1. TiSiO4 (space group P21/c), on the lattice of GeSiO4: r²SCAN theoretical Eg (direct) 1.995 eV
2. rock-salt ScN: SevenNet-0 (machine-learned potential) GH 100.2 GPa, Hill-averaged Young's modulus 253.3 GPa, elastic stiffness constant C11 297.8 GPa, elastic stiffness constant C12 119.1 GPa, elastic stiffness constant C44 108.2 GPa, VRH Poisson's ratio 0.264
3. BaCaNb2O6 (space group P4/mmm), [001], [110] shear strain component = +5.4%: MACE-MPA-0 (machine-learned potential) E_strain 4.885 meV/atom, tangential stress 2.148 GPa
4. ZrTe2, ultrathin sheet: PBE+SOC density of states N(E) averaged over approximately EF ± 0.2 eV 0.313 states/eV per atom
5. α-Sn: LAK density of states N(E) averaged over approximately EF ± 0.2 eV 0.036 states/eV per atom
6. HfSe2, ultrathin sheet: RPBE+SOC ionization energy 5.2 eV
7. ScHf2TaO8 (space group I-4), +3% biaxial (001) strain at constant perpendicular cell length: GGA-PBEsol E_strain 29.52 meV/atom, mean biaxial stress (tension positive) 14.07 GPa
8. NaCrTeS4 (space group P2/m): SevenNet-0 (machine-learned potential) cell volume per atom 24 Å³/atom
9. WMo2ReS8 (space group Pmm2), +1.5% uniaxial strain along [001]: GFN1-xTB (tight binding) (remark: doubtful: it relaxed to a cell whose proportions differ from the given one's by over 8%) density of states N(E) averaged over approximately EF ± 0.4 eV 0.220 states/eV per atom, E_strain 1.310 meV/atom, σ (uniaxial, tension positive) 1.651 GPa
10. Pb2HfTiO6 (space group P4/mmm), at 4 GPa: MACE-MPA-0 (machine-learned potential) cell volume per atom 13 Å³/atom
11. In4Ga3Sb7 (space group R3m), R3m-type order, 29% pairs of dissimilar atoms: PET-OMAD-S (machine-learned potential) formation energy -0.1 eV/atom
12. Ga2Al2N3As (space group Pm): LDA cell volume per atom 13 Å³/atom